Computed values

* VMo (#35): DFT (PBEsol) electronic DOS in a window of about ±0.2 eV centered on the Fermi energy 0.819 states/eV per atom, unscreened plasma energy averaged over polarisation directions 6.922 eV, orientation-averaged ρλ product 6.452 10⁻¹⁶ Ω m²
* BaNa2Mg (#225): AM05+SOC electronic DOS in a window of about ±0.2 eV centered on the Fermi energy 0.982 states/eV per atom, mean carrier speed at the Fermi energy 3.578 10⁵ m/s
* Pd3Au (#139), at 2 gigapascals: DFT (PBEsol) electronic DOS in a window of about ±0.2 eV centered on the Fermi energy 1.576 states/eV per atom, mean carrier speed at the Fermi energy 2.467 10⁵ m/s
* Nb2WMoC4 (#156): r2SCAN+SOC electronic DOS in a window of about ±0.2 eV centered on the Fermi energy 0.424 states/eV per atom
* Zr4NiGa (#97): r2SCAN meta-GGA electronic DOS in a window of about ±0.2 eV centered on the Fermi energy 1.056 states/eV per atom, unscreened plasma energy averaged over polarisation directions 2.653 eV, ab-plane unscreened plasma frequency 2.317 eV, ħω_p,c 3.221 eV, orientation-averaged ρλ product 17.69 10⁻¹⁶ Ω m², ρ0λ within the basal plane 21.17 10⁻¹⁶ Ω m²
* Co2CrSe4 (#111), constrained to the Co2CrS4 lattice: vdW-DF-cx electronic DOS in a window of about ±0.2 eV centered on the Fermi energy 0.914 states/eV per atom, spin polarization P close to the Fermi level 29.55 %, max. atomic spin moment ms 0.623 μ_B
* AgMg3Zn2 (#38): DFT-LDA electronic DOS in a window of about ±0.2 eV centered on the Fermi energy 0.230 states/eV per atom
* Ba4Cu (#221): vdW-DF-C09 electronic DOS in a window of about ±0.2 eV centered on the Fermi energy 0.964 states/eV per atom
* PtAu5 (#12): HSE12 electronic DOS in a window of about ±0.2 eV centered on the Fermi energy 0.232 states/eV per atom
* V2Al (#63): BLYP electronic DOS in a window of about ±0.2 eV centered on the Fermi energy 0.935 states/eV per atom
* Pt2CuIn (#47): HISS+SOC electronic DOS in a window of about ±0.2 eV centered on the Fermi energy 0.206 states/eV per atom, mean carrier speed at the Fermi energy 11.01 10⁵ m/s
* CrC2 (#191), constrained to the CrB2 lattice: DFT-LDA electronic DOS in a window of about ±0.2 eV centered on the Fermi energy 0.788 states/eV per atom, mean carrier speed at the Fermi energy 4.079 10⁵ m/s, spin polarization P close to the Fermi level 33.02 %, max. atomic spin moment ms 1.532 μ_B
* tantalum (#229): r2SCAN+SOC electronic DOS in a window of about ±0.2 eV centered on the Fermi energy 1.311 states/eV per atom, mean carrier speed at the Fermi energy 5.916 10⁵ m/s, unscreened plasma energy averaged over polarisation directions 8.665 eV, orientation-averaged ρλ product 4.379 10⁻¹⁶ Ω m² [measured: plasma energy 6.2 eV]
* ZnSi (#166), constrained to the ZnAl lattice: BEEF-vdW electronic DOS in a window of about ±0.2 eV centered on the Fermi energy 0.403 states/eV per atom, unscreened plasma energy averaged over polarisation directions 11.37 eV, ab-plane unscreened plasma frequency 11.46 eV, ħω_p,c 11.18 eV, orientation-averaged ρλ product 5.524 10⁻¹⁶ Ω m², ρ0λ within the basal plane 5.430 10⁻¹⁶ Ω m²
* LaRu2GeSi (#107), constrained to the LaCo2GeSi lattice: r2SCAN+rVV10 electronic DOS in a window of about ±0.2 eV centered on the Fermi energy 0.538 states/eV per atom
* Hf6NiGe2 (#189): MS-PBEl electronic DOS in a window of about ±0.2 eV centered on the Fermi energy 0.859 states/eV per atom
* Ga3AlN2As2 (#160), constrained to the Ga3AlN2P2 lattice: DFT (PBEsol) electronic DOS in a window of about ±0.2 eV centered on the Fermi energy 0.136 states/eV per atom
* FeRhPt4 (#38), constrained to the FeRhNi4 lattice: HISS electronic DOS in a window of about ±0.2 eV centered on the Fermi energy 0.276 states/eV per atom, spin polarization P close to the Fermi level -34.24 %, max. atomic spin moment ms 3.597 μ_B
* Pt2AuCu (P4/mmm): DFT (PBEsol) electronic DOS in a window of about ±0.2 eV centered on the Fermi energy 0.952 states/eV per atom, mean carrier speed at the Fermi energy 4.097 10⁵ m/s, G_Hill 52.20 GPa, aggregate Young's modulus Y (VRH) 145.4 GPa, stiffness matrix element C11 319.9 GPa, stiffness matrix element C12 179.2 GPa
* TiTa3Si2 (#42): DFT-LDA electronic DOS in a window of about ±0.2 eV centered on the Fermi energy 0.629 states/eV per atom
* NiPt2Pd (P4/mmm): HSE06 hybrid DFT electronic DOS in a window of about ±0.2 eV centered on the Fermi energy 0.565 states/eV per atom, spin polarization P close to the Fermi level -45.93 %, max. atomic spin moment ms 1.354 μ_B
* TiVMo2O6 (#146), (0001) biaxial strain, ε = +1.2%: GAM electronic DOS in a window of about ±0.2 eV centered on the Fermi energy 0.714 states/eV per atom, spin polarization P close to the Fermi level 12.02 %, max. atomic spin moment ms 1.613 μ_B
* Cu2PdZn4 (#139), constrained to the Ir2PdZn4 lattice: r2SCAN+SOC electronic DOS in a window of about ±0.2 eV centered on the Fermi energy 0.360 states/eV per atom
* nickel digermanide (#225), constrained to the NiSi2 lattice: OFR2 electronic DOS in a window of about ±0.2 eV centered on the Fermi energy 0.301 states/eV per atom, mean carrier speed at the Fermi energy 8.016 10⁵ m/s, max. atomic spin moment ms 0.000 μ_B